Simulation summary

gaseous OsO2, name: osmium dioxide by ωB97M-V//ωB97X-D3(BJ) -> spin multiplicity of the lowest electronic state 3
gaseous NiCl2(NCMe), NCMe: acetonitrile by ωB97M-V//PBE0-D3(BJ) -> ground-state spin multiplicity, M = 2S + 1 3
gaseous WO2 by ωB97M-V//ωB97X-D3(BJ) (remark: spin-contaminated) -> spin multiplicity M of the ground electronic state 1
gaseous IrCp(thf)⁺, cation of: (cyclopentadienyl)(tetrahydrofuran)iridium by ωB97M-V//ωB97X-D3(BJ) -> spin multiplicity of the lowest electronic state 2
gaseous PdCl2(tmeda), tmeda: tetramethylethylenediamine by ωB97M-V//PBE0-D3(BJ) -> ground-state spin multiplicity, M = 2S + 1 1
gaseous FeI3⁺, rearranged, cation of: iron triiodide by ωB97M-V//ωB97X-D3(BJ) -> spin multiplicity of the lowest electronic state 5
gaseous PdBr2 by ωB97M-V//PBE0-D3(BJ) (remark: a ground state's spin is unsure) -> ground-state spin multiplicity, M = 2S + 1 1
gaseous Nb(O)H⁻, anion of: hydridooxoniobium by ωB97M-V//ωB97X-D3(BJ) (remark: a ground state's spin is unsure) -> spin multiplicity of the lowest electronic state 4
gaseous ReO(OH)⁻, anion of: hydroxooxorhenium by ωB97M-V//ωB97X-D3(BJ) -> spin multiplicity of the lowest electronic state 2
gaseous BMe(OH)⁻, anion of: hydroxo(methyl)boron by ωB97M-V//ωB97X-D3(BJ) -> spin multiplicity of the lowest electronic state 1
gaseous Fe(dmp)3, dmp: 3-dimethylaminopropyl by ωB97M-V//PBE0-D3(BJ) (remark: a ground state's spin is unsure) -> ground-state spin multiplicity, M = 2S + 1 4
gaseous VBr3, name: vanadium tribromide by ωB97M-V//ωB97X-D3(BJ) -> spin multiplicity of the lowest electronic state 3
gaseous RhF4⁻, anion of: rhodium tetrafluoride by ωB97M-V//ωB97X-D3(BJ) -> spin multiplicity of the lowest electronic state 3
gaseous RuBr2(CO)2⁻, anion of: dibromodicarbonylruthenium by ωB97M-V//ωB97X-D3(BJ) -> spin multiplicity of the lowest electronic state 2
gaseous NbH3⁺, cation of: niobium trihydride by ωB97M-V//ωB97X-D3(BJ) -> spin multiplicity of the lowest electronic state 2
gaseous ClO3⁻, anion of: chlorine trioxide by ωB97M-V//ωB97X-D3(BJ) -> spin multiplicity of the lowest electronic state 1